Within PBEsol ΔSCF on r²SCAN+rVV10 geometries, an N atom (in C4H12N2Si; bonded to 2 C and Si, and to Al of the surface) of reacted SiH2(NMe2)2 (split into C4H12N2Si (on Al and Ru) and 2 × H (on Ru)) on bare RuAl (110) substrate (adsorbed at a surface density of 1.00 × 10¹⁴ per cm²) (remark: not checked against measurements; other products may be lower) is found to have a core-level N 1s binding-energy shift (relative to N bonded to 2 C and Si in gaseous SiH2(NMe2)2, after adding the adsorbate-free surface's work function) of -0.59 eV. the cadmium–hafnium neutral-atom pair in isolation (lowest state identified, negative values mean the hafnium end is negative) was studied in scalar-relativistic r²SCAN, where its dipole moment with the atoms 1.5 Å apart equals 3.33 D, its dipole moment with the atoms 1.6 Å apart equals 3.16 D, its dipole moment with the atoms 1.8 Å apart equals 2.65 D, its dipole moment with the atoms 2 Å apart equals 2.15 D, its dipole moment with the atoms 2.2 Å apart equals 0.68 D and its dipole moment with the atoms 2.4 Å apart equals 0.45 D. a Si_3≡Si• defect near the interface of the ZrO2/SiO2/Si(001) stack (d = 0.6 Å into Si, interface 1: upper Si(001)/SiO2) was studied in r2SCAN meta-GGA (remark: one site in one model; the same calculation in HSE06 failed its lab check), where its thermodynamic charge-state transition energy (0/-1) from the top of the silicon valence band equals 0.56 eV. Within r²SCAN+rVV10 on rescaled r²SCAN geometries, Cl trapped at a vacancy of Al in RhAl (Pm-3m) (Cl next to 8 Rh and 6 Al, including the vacancy's formation, Cl taken from Cl2 gas, removed Al referred to the pure element) (remark: not checked against measurements) is found to have a solution energy without ZPE correction of 4.77 eV and an E_sol incl. r2SCAN ZPE of 4.78 eV.